First-principles data

Q: What does r²SCAN give for Co_Rh at the Σ3 (112)[1-10] STGB in CsCl-type RhAl (substituting for Rh 1.4 Å from the boundary plane, one solute atom per 0.87 nm²) (remark: not checked against measurements)?
A: The E_seg vs. substitutional solute in bulk RhAl (E_seg < 0: segregation favored) is -0.17 eV.

Task: estimate the ωB97M-V//ωB97X-D3(BJ) result for the gas-phase insertion pathway from SiH(CH3)3 + SiHCl to CH3SiH(CH3)SiHClCH3 (remark: this method missed its lab check on activation energies).
Answer: enthalpy of activation at 298 K (singlet pathway, from separated reactants) 71.7 kJ/mol

Task: estimate the r2SCAN+rVV10 result for the band of the skeletal bend at Mo bonded to Cl and three O (mixed with the torsion of OH bonded to Si; 2 modes per cell) at the reacting site after the step O-H* + MoO2Cl2 → O-MoO2Cl* + HCl on Si(111), with one OH on each top Si atom (1.2 nm² cell) (remark: not checked against measurements; an idealized termination; the product may have lower forms).
Answer: IR intensity per cell with the field normal to the surface 3.5 km/mol

Q: What does TASK give for near-interfacial O_i defect in an a-SiO2/a-InGaZnO4 stack (3.7 Å into the amorphous InGaZnO4 from interface 1, bonded to 1 O at charge +2, bonded to 2 Ga + 1 In at charge -2) (remark: one site in one model; a metastable level in HSE06; the glass itself may hold the carrier; includes a wider rearrangement of the stack; the defect moves or rebonds away from this site; its depth differs with its charge; the same calculation in HSE06 missed its lab check)?
A: The +1/0 trap level above the valence band edge of amorphous InGaZnO4 is 0.13 eV.